{"formula": "Ba3Sc2ZrO9", "sg": "P-3m1", "case": "neutral O interstitial, 30-atom cell, from the pure elements", "xc": "LDA", "remark": "doubtful: it includes the strain energy of another functional's geometry", "formation enthalpy [eV]": -0.05}
{"formula": "Hf₂Co₃Ge", "case": "(101̄0)-oriented slab, thickness ≈ 9 Å, indices referred to the ordered cell, Ni substituted for the outermost Co", "xc": "HISS", "DOS within ~0.2 eV of EF [states/eV per atom]": 0.595}
{"formula": "InAl₃P₂Sb₂", "sg": "R3m, no. 160", "case": "(112̄0) facet, 6.3-Å-thick slab", "xc": "PBEsol", "calculated minimum direct band gap [eV]": 0.179}
{"formula": "CaAg₂Sn", "sg": "Pmmn, no. 59", "case": "(001) facet, 10.6-Å-thick slab", "xc": "HISS", "DOS within ~0.2 eV of EF [states/eV per atom]": 0.173}
{"formula": "HfTiCu", "sg": "P4/nmm, no. 129", "case": "(110) facet, 10.8-Å-thick slab", "xc": "HISS", "E_vac − EF [eV]": 4.04}
{"formula": "MgLu₂TiO₆", "sg": "P2₁/c, no. 14", "case": "Bi_Ti defect, site fraction 1/4", "xc": "LDA", "calculated largest gap near EF [eV]": 1.846, "calculated gap between the highest occupied and lowest unoccupied levels [eV]": 0.133}
{"formula": "Rb₂HgGeSe₄", "sg": "I4̄, no. 82", "case": "(100) facet, 3.9-Å-thick slab", "xc": "HSE06", "calculated bandgap [eV]": 2.33}
{"formula": "Cd₂SnSe₄", "sg": "I4̄2m, no. 121", "case": "Sb_Se defect, site fraction 1/20", "xc": "HSE06", "energy of substitution [eV]": 1.89}
{"formula": "Ga₃AlB₃N₇", "sg": "R3m, no. 160", "xc": "PBEsol", "modulus of rigidity (Hill average) [GPa]": 115.0, "Young's modulus (Voigt–Reuss–Hill average) [GPa]": 296.7, "elastic stiffness constant C11 [GPa]": 355.8, "elastic stiffness constant C12 [GPa]": 188.0}
{"formula": "SnGe₂Te₃", "sg": "P3m1, no. 156", "xc": "rVV10", "electron band mass [mₑ]": 0.25}
{"formula": "Rh7Ni", "sg": "Fm-3m", "case": "neutral Rh vacancy (next to 2 Ni and 10 Rh), 32-atom cell, Ni-rich", "xc": "r2SCAN", "formation enthalpy [eV]": 1.94}
{"formula": "Y₅Sc₃P₈", "sg": "R3̄m, no. 166", "xc": "LDA", "remark": "doubtful: it includes the strain energy of another functional's geometry", "ΔEf [eV per atom]": -1.65}
{"formula": "Pd₃Te₄", "sg": "R3̄m, no. 166", "xc": "r2SCAN", "mean atomic volume [Å^3/atom]": 23.9}
{"formula": "WReSSe₃", "sg": "Pmn2₁, no. 31", "xc": "r2SCAN+D3(BJ)", "mean atomic volume [Å^3/atom]": 19.5}
{"formula": "Sc₂NbSi₂", "sg": "P4/mbm, no. 127", "case": "W_Nb defect, site fraction 1/6", "xc": "LDA", "DOS within ~0.4 eV of EF [states/eV per atom]": 0.810}
{"formula": "stannite Cu2HgSiTe4", "sg": "I-42m", "case": "Au substituting for Cu, 1 in 8", "xc": "HSE06", "energy of substitution [eV]": 0.46}
{"formula": "LaPt₃Al₂", "sg": "Cmcm, no. 63", "case": "Laᵢ[0] defect, supercell size: 24 atoms, reference: pure elements", "xc": "SevenNet-0 (machine-learned potential)", "formation enthalpy [eV]": 1.54}
{"formula": "SrMg₂Zn₂In₂", "sg": "R3̄m, no. 166", "case": "(112̄0) facet, 9.2-Å-thick slab", "xc": "PBEsol", "DOS within ~0.2 eV of EF [states/eV per atom]": 0.492}
{"formula": "Sc2Co3CuAu3", "sg": "Cm", "xc": "MACE-MPA-0 (machine-learned potential)", "ΔEf [eV per atom]": -0.35}
{"formula": "YGaCO", "sg": "C2/m, no. 12", "xc": "PBEsol", "mean atomic volume [Å^3/atom]": 13.4}
{"formula": "Ti₄C₂GeSn", "sg": "P6̄m2, no. 187", "case": "Mg_Sn defect, site fraction 1/4", "xc": "optB86b-vdW", "remark": "doubtful: it includes the strain energy of another functional's geometry", "energy of substitution [eV]": 0.50}
{"formula": "ordered Mg₂.₅Zn₀.₅N₂", "sg": "Pmmn, no. 59", "case": "S_N defect (6-fold site), site fraction 1/16", "xc": "HSE06", "remark": "doubtful: it includes the strain energy of another functional's geometry", "energy of substitution [eV]": 0.41}
{"formula": "Ga₄Al₃InAs₆Sb₂", "sg": "Cm, no. 8", "xc": "HSE06", "calculated bandgap [eV]": 0.95}
{"formula": "Co₅Ni", "sg": "P6̄2m, no. 189", "case": "(101̄0) facet, 3.7-Å-thick slab", "xc": "r2SCAN+rVV10", "total magnetic moment per atom [μ_B/atom]": 1.78}
{"formula": "Sn2PtSe6", "sg": "C2/m", "case": "Cl substituting for Se (next to 1 Pt and 2 Sn), 1 in 18", "xc": "r2SCAN+rVV10", "energy of substitution [eV]": -0.22}
{"formula": "ScAgZn₂", "sg": "F4̄3m, no. 216", "case": "Pd_Ag defect, site fraction 1/8", "xc": "HSEsol", "DOS within ~0.4 eV of EF [states/eV per atom]": 0.355}
{"formula": "AgNi3In", "sg": "C2/m", "xc": "PBEsol", "a-axis lattice constant [Å]": 12.28, "unit-cell edge length b [Å]": 4.897, "cell length c [Å]": 4.657, "D_calc [g cm⁻³]": 9.715, "mean nearest-neighbor separation [Å]": 2.499, "conventional-cell β [degrees]": 103.1}
{"formula": "Mg2Cd2ZnS5", "sg": "Cm", "case": "(010) surface, 4.0 Å film", "xc": "HSE06", "E_vac − E_VBM [eV]": 6.98}
{"formula": "In₃Ga₃As₂Sb₄", "sg": "P3m1, no. 156", "xc": "r2SCAN", "a-axis lattice constant [Å]": 4.367, "cell length c [Å]": 21.70}
{"formula": "tetragonal MgRb₃H₅", "sg": "I4/mcm", "case": "K substitutional on Rb (8-fold site), 1 in 12", "xc": "r2SCAN", "energy of substitution [eV]": 0.00}
{"formula": "Zr₂N₂O", "sg": "I4/mmm, no. 139", "case": "(101) facet, 7.5-Å-thick slab", "xc": "r2SCAN", "E_vac − E_VBM [eV]": 5.09}
{"formula": "B₄P₃As", "sg": "P3m1, no. 156", "case": "(112̄0) facet, 6.5-Å-thick slab", "xc": "HSE06", "calculated bandgap [eV]": 2.05}